First-principles data

* BaPI in No. 9: DFT (PBE) V/N 36.8 Å³ per atom
* ordered Sn0.125Si0.875C in No. 6, neutral missing Si atom (site 4 of 7), supercell size: 32 atoms: PBE+D3 (remark: doubtful: the moment doesn't fit the electron count, so bands are partly filled on this k-mesh) total magnetization of the cell 0.992 Bohr magnetons, highest spin moment of any atom 0.728 Bohr magnetons
* titanium diarsenide (TiAs2) in No. 58: PET-MAD-S 1.6 (machine-learned potential) ΔH_f -0.69 eV/atom
* indium gallium aluminum nitride (InGaAlN3) in No. 156, (11-20) face, thickness t = 4.9 Å: DFT (PBE) surface energy γ 1.54 J m-2
* lanthanum titanium molybdenum nitride (La2TiMoN4) in No. 187, substitutional S on the N site (next to 3 La, 1 N and 3 Ti), 1 in every 16 substituted: AM05 (remark: doubtful: it includes the strain energy of another functional's geometry) ΔE_sub 1.24 eV
* tantalum(V) oxide (Ta2O5) in No. 65, substitutional Mo on the Ta site, 1 in every 8 substituted: PW91 (remark: doubtful: it includes the strain energy of another functional's geometry) ΔE_sub 3.70 eV
* TaW3Mo2 in Amm2: DFT (PBEsol) ΔH_f -0.07 eV/atom
* ordered ZrSe0.5Te1.5 in No. 156, neutral interstitial Cu, 24-atom cell, μ_i = μ_i(pure element): PBE+D3(BJ) E_f 0.30 eV